Computed values

We ran linear response in LDA on Y2C electride [R-3m] and found that its largest Stoner factor is 0.96.